Computed values

r2SCAN ΔSCF on r2SCAN+rVV10 geometries run on amorphous SiO₂ surface with OH at an areal density of 4.1 nm⁻², surface O atom (bonded to Si, and to Ga of the adsorbate; 1.2 Å below the adsorbate-free surface's top heavy atom; one of 2 alike) beside the adsorbed product of the step O-H* + O-GaMe2* → (O)2GaMe* + CH4 (earlier: GaMe3 binds at O-H and loses Me as CH4), adsorbate coverage of 0.69 per nm² (remark: its lab check passed, but had no case like this; one small patch, and a learned potential made the glass; the surface is metastable, as it has a lower form; the product may have lower forms) finished: O 1s core-electron binding energy (CEBE) from the adsorbate-free substrate's vacuum level on a scale anchored to one measured line = 537.05 eV, O 1s binding energy shift relative to the substrate peak = -1.16 eV, initial-state component of the O 1s binding energy shift with respect to the substrate line = -0.86 eV, core-hole screening contribution to the O 1s BE shift relative to the substrate signal = -0.30 eV
transition-state theory on rev-vdW-DF2//r2SCAN+rVV10 run on amorphous MoO3 with 4.1 OH per nm² (a model of molybdenum's native oxide), reaction O-H* + Mo(cht)(CO)3 → O-Mo(CO)3(cht·H)* (Mo(cht)(CO)3 = tricarbonyl(cycloheptatriene)molybdenum), 1.46 nm² cell, gas at 10 Pa (remark: this method missed its lab check on sticking probabilities; an electron probably moves on adsorption; its electronic state is in doubt; one patch of a glass that a learned potential made; with estimated vibrations) finished: log10 of the first-order rate constant for reaction of the adsorbed species, in s⁻¹, at 250 °C = -7.8
CCSD(T)//ωB97X-D3(BJ) run on the gas-phase dissociative electron attachment e⁻ + SiClBrI → SiClBr⁻ + I (remark: not checked against measurements) finished: 0 K thermochemical threshold energy = 0.01 eV
HSE06 on r2SCAN+rVV10 geometries run on a free-standing (001) film of 6 cation layers cut from monoclinic (P21/c) ZrO2, with 1 × (O replaced by 2 F) on each face per 27 Å² cell (remark: not checked against measurements; the k-mesh can miss a band edge) finished: electron affinity from the bulk CBM, averaged over both surfaces = 3.23 eV
B3LYP-D4/C-PCM run on the first intermediate in the aqueous cleavage of the Si-O bond of Si(OSiH3)3-OH (a cluster model of SiO2) by NH2O⁻, 3 further explicit waters, etchant at 1 mol/L, associative path; at this point: adduct finished: Si–O distance to the leaving group = 1.691 Å
DFT-LDA run on polar Pca2₁ phase of ZrO₂ with 6.25 cat.% Ce, on a (001) polar-phase template at -3% epitaxial strain, in its own energetically favored orientation, one Zr₃₀Ce₂O₆₄ quasirandom configuration (remark: not checked against measurements) finished: relative energy (polar Pca2_1 film = 0) = -62.2 meV per formula unit
r2SCAN+rVV10 run on tetragonal (P42/nmc) Hf0.5Zr0.5O2 with Al on 12.5% of the cation sites, Ce on 6.25% of the cation sites and compensating vacancies on 3.12% of the O sites, stress-free, one quasi-random Hf13Zr13Al4Ce2O62 cell (remark: not checked against measurements; the tetragonal cell is distorted, and is tetragonal only on average) finished: polycrystalline bulk modulus in the Hill approximation = 187 GPa, VRH shear modulus = 67 GPa
r²SCAN run on amorphous InGaZnO4 of low density (4.75 g/cm³), O atom (bonded to 1 In, 1 Ga and 1 Zn; 3.66 Å from the defect) at interstitial H (charge -1; as a hydroxyl; nearest metals Ga at 2.3 Å, Zn at 2.4 Å, In at 2.6 Å, Zn at 2.9 Å and In at 3.0 Å) (remark: such values missed their lab check; a learned potential made the glass; metals trap two of the electrons, and in HSE06 such forms are almost never as stable as charge +1) finished: nuclear quadrupole coupling constant C_Q of ¹⁷O = 3.11 MHz, quadrupolar asymmetry = 0.67
HSE06 ΔSCF on r2SCAN+rVV10 geometries run on clean (100) surface of MgO, Al atom (bonded to 3 Cl, and to O of the surface) of intact adsorbed AlCl3, adsorbate coverage of 0.71 per nm² (remark: its lab check passed, but had no case like this; its calibration, in a metal, may not carry over) finished: Al 2p3/2 core-electron binding energy (CEBE) from the adsorbate-free substrate's vacuum level on a scale anchored to one measured line = 79.22 eV
r²SCAN run on TiB₂ [P6/mmm, #191], dissolved Cu, chemical potentials bounded by the elemental phases or spontaneous vacancy formation, competing compounds not considered (remark: not checked against measurements; may not be converged with the cell's size; this route is in doubt) finished: activation energy for interstitial diffusion at equilibrium under Ti-rich conditions, referenced to the most stable site = 7.19 eV, activation energy for interstitial diffusion at equilibrium under B-rich conditions, referenced to the most stable site = 7.26 eV
r2SCAN + one-dimensional multiphonon theory with HSE06 coupling run on monoclinic HfO₂ [P2₁/c, #14], H–H defect pair (Hᵢ–Hᵢ), spin magnetic moments of 1 and 0 μB in charge states -1 and -2, respectively, metastable in charge state -2 (remark: one charge is never the lowest (negative U); the pair isn't bound at some charges; one vibration describes it poorly; the carrier changes its orbital on the way; from an extrapolated curve; such values missed their lab check badly, and real capture can be far faster) finished: electron capture cross section by direct multiphonon emission at room temperature for the defect in charge state -1 = 5.1e-18 cm²
optB88-vdW//rev-vdW-DF2 run on elementary step MoO(HCl)(NH)Cl* → MoO(NH)Cl* + HCl* on the Mo/N termination of β-Mo₂N(001) (remark: the same calculation in rev-vdW-DF2 missed its lab check) finished: reaction barrier measured from the adsorbed reactant = 0.12 eV
PBEsol + Boltzmann transport with a constant mean free path run on LaCu2Si2 [I4/mmm], r2SCAN structure (remark: the same calculation in r2SCAN missed its lab check) finished: ordinary Hall effect (OHE) coefficient in a weak a-axis magnetic field at 295 K (negative for electrons) = 4.05 ×10⁻¹⁰ m³/C, low-field ordinary Hall coeff. (295 K, B ∥ c, n-type negative) = 1.98 ×10⁻¹⁰ m³/C, direction-averaged initial slope dρ_H/dB of the ordinary Hall resistivity at 295 K (negative if electron-like) = 3.36 ×10⁻¹⁰ m³/C
LDA on r2SCAN+rVV10 geometries run on free-standing (100) slab of polar orthorhombic (Pca21) Hf₀.₅Zr₀.₅O₂ with 6 cation layers, polar axis c, Hf and Zr in alternate planes, 1×2 cell, bare, doped with 1 Sr for Hf and 1 O vacancy per 51 Å² cell, dopants in the second cation layer at the face with the lower vacuum level before doping (remark: not checked against measurements; includes a lasting rearrangement of the host) finished: dopant solution energy (rocksalt SrO consumed, monoclinic HfO₂ formed) = 0.190 eV per Sr, change in vacuum level difference upon doping (initially higher-E_vac face minus initially lower-E_vac face) = 0.33 eV
BEEF-vdW on rescaled rev-vdW-DF2 geometries run on F substituting for one Si atom at a depth of 0.6 Å in Co/Si-terminated CoSi(100), off-site relaxation of F (remark: the same calculation in rev-vdW-DF2 missed its lab check on pure metals; metastable, as the impurity lies lower away from the site) finished: seg. energy (ref. like site at depth 4.4 Å, negative favors this site) = -2.64 eV
CCSD(T) with measured sublimation enthalpies run on reaction Ru(PhEt)(chd)(g) + 8 O2(g) → Ru(s) + C6H6(g) + 8 CO2(g) + 6 H2(g), PhEt: ethylbenzene, chd: 1,3-cyclohexadiene finished: reaction enthalpy at 298 K = -33.84 eV
optB88-vdW//rev-vdW-DF2 run on Al(C₂H₅)(CH₃O) adspecies on the Al termination of Al₃Ta(110) (remark: the same calculation in rev-vdW-DF2 missed its lab check) finished: formation energy relative to Al(s), CH₄(g), H₂O(g) and H₂(g) = 0.05 eV
HSE run on c-Si, substitutional In impurity (In(Si)), charge 0, spin 1/2, about Cs symmetry, nucleus: Si with 3 Si at 2.33 Å and 1 In at 2.60 Å, with the most spin (remark: the cell is far too small for this state; the isotropic part lacks core polarization) finished: ²⁹Si Fermi contact term = -25.1 MHz, ²⁹Si anisotropic hyperfine parameter b (with A∥ = a + 2b) = -21.1 MHz
r²SCAN run on (Ca, Si)-codoped w-AlN with Ca on 12.5% and Si on 12.5% of cation sites, zero stress, single Al₃₆Ca₆Si₆N₄₈ SQS, homogeneous polarization switching via the nonpolar h-BN-like phase (remark: not checked against measurements) finished: polarization reversal barrier = 284.0 meV per formula unit, reaction energy of polarization switching, E_final − E_initial, without dopant rearrangement = -6.8 meV per formula unit, spontaneous polarisation along c, taken as half the switched charge = 129.5 μC cm⁻²
LAK on r2SCAN geometries run on a-InZnO (In:Zn = 1:3), O atom (bonded to 1 In and 3 Zn at 1.88 to 2.28 Å), quenched structure 3, no defects (remark: such values missed their lab check; a learned potential made the glass) finished: nuclear quadrupole coupling constant C_Q of ¹⁷O = 2.89 MHz
PBEsol + dilute-defect thermodynamics run on Al₂Y [Fd3̄m, #227], Al-on-Y antisite defect (Al(Y)) (remark: not checked against measurements) finished: effective defect formation energy in the stoichiometric compound at low temperature = 1.72 eV
TASK on r2SCAN geometries run on β-Ga2O3 (C2/m) with Ti on 2.5% of the Ga sites (9.5×10²⁰ cm⁻³), periodic array of neutral dopants, site beside 6 O, at the undoped r2SCAN lattice, no spin-orbit coupling (remark: not checked against measurements) finished: mean energy of the second-lowest majority-spin Ti d level in the conduction band (above the valence band edge) = 7.02 eV, bottom of the second-lowest majority-spin Ti d level in the conduction band (above the valence band edge) = 6.64 eV, top of the second-lowest majority-spin Ti d level in the conduction band (above the valence band edge) = 7.37 eV, filling of the second-lowest majority-spin Ti d level in the conduction band = 0.0 %, share on Ti of the second-lowest majority-spin Ti d level in the conduction band = 42 %
ωB97M-V//ωB97X-D3(BJ) run on gas-phase dissociation TeMe(CF3) → TeMe + CF3 (remark: not checked against measurements) finished: 0 K bond dissociation energy = 2.27 eV
ωB97M-V/SMD//B3LYP-D4 run on fourth transition state in the aqueous cleavage of the Si-N bond of Si(NH2)(OH)2-NH2 (a cluster model of silicon nitride) by F⁻, 3 further explicit waters, etchant at 1 mol/L, associative path; at this point: Si-N breaks finished: WBI(Si–N_leaving) = 0.18, IAO charge on the central Si atom = 1.85 e, leaving-nitrogen IAO charge = -0.81 e